Li2SnO3 (Cmmm, orthorhombic), uniaxial strain ∥ [100]: +1.2%
functional: HSE06+BSE
exciton binding energy (lowest direct state): 0.511 eV
E_opt (first bright exciton): 3.912 eV
refractive index n at 589 nm with electron-hole interaction: 1.905

InGa2AlP4 (P-42m)
functional: HSE
calculated band gap: 2.23 eV

WNbSiGe (Pmm2, orthorhombic)
functional: r2SCAN+rVV10
near-Fermi-level density of states (DOS, window half-width ≈ 0.2 eV): 0.522 states/eV per atom

Ti2CuAl3 (R-3m, rhombohedral), +0.75% isotropic strain within the (11-20) plane
functional: EAM (force field)
remark: doubtful: it relaxed to a cell whose proportions differ from the given one's by over 8%
V/N: 16.3 Å³ per atom

SrCaNBr (P2/m)
functional: rev-vdW-DF2
ω_max(Γ) of the simulation cell: 442.6 cm⁻¹

KMgZnBO3Br2 (R3)
functional: PBE0
calculated E_g^dir: 6.298 eV

TiAu3 (P4/mmm)
functional: GGA-PBEsol
lowest optical-branch frequency at the BZ center (negative for an imaginary mode): 69.46 cm⁻¹

Sr2CuS3 (Immm, orthorhombic)
functional: r2SCAN+SOC
formation enthalpy: -1.68 eV atom⁻¹

Rb2PdH6 (Fm-3m), -1.6% uniaxial strain along [110]
functional: LDA
V/N: 15.5 Å³ per atom

Sn3S2Se4 (P-3m1, trigonal)
functional: TM
remark: doubtful: it includes the strain energy of another functional's geometry
formation enthalpy: -0.48 eV atom⁻¹

ZrPt4Sn (F-43m, cubic), constrained to the ZrNi4Sn lattice
functional: r²SCAN
lowest optical-branch frequency at the BZ center (negative for an imaginary mode): -120.2 cm⁻¹

Mg2Zn3CdO6 (P1, triclinic)
functional: WC
V/N: 12.6 Å³ per atom

ZrTiMoLi (F-43m)
functional: PET-MAD-S 1.6 (machine-learned potential)
K_0: 110 GPa

YZr2N3 (I4/mmm, tetragonal), -1% isotropic strain within the (001) plane
functional: HSE
remark: without LO-TO splitting
highest optical phonon frequency at Γ: 513 cm⁻¹

Ca3NbO4 (P2/c, monoclinic), constrained to the Ca3VO4 lattice
functional: GGA-PBEsol
remark: without LO-TO splitting
highest optical phonon frequency at Γ: 494 cm⁻¹

WMo2 (Fd-3m, cubic), constrained to the WCr2 lattice
functional: MGGAC
near-Fermi-level density of states (DOS, window half-width ≈ 0.2 eV): 0.861 states/eV per atom

SrGeTe2 (R-3m, rhombohedral)
functional: GGA-PBEsol
K_0: 44 GPa

CaPdF6 (Fm-3m, cubic), constrained to the SrPdF6 lattice
functional: r²SCAN
remark: without LO-TO splitting
highest optical phonon frequency at Γ: 560 cm⁻¹

Pb3Zn2Se5 (R3m)
functional: MS-PBEl
calculated band gap: 0.91 eV

Ba2CaSnS4 (P2/m, monoclinic)
functional: PET-MAD-S 1.6 (machine-learned potential)
K_0: 49 GPa

Cd2ZnHgTe4 (Pm, monoclinic)
functional: r²SCAN
electron effective mass m*: 0.07 m_0

BaBi2S2O4 (C2, monoclinic)
functional: SevenNet-0 (machine-learned potential)
K_0: 49 GPa

RbNaAuSb (Ama2, orthorhombic)
functional: HSE
calculated E_g^dir: 1.278 eV

TiTaAl6 (P4/mmm)
functional: PBEsol+DMFT
calculated band gap: 0.00 eV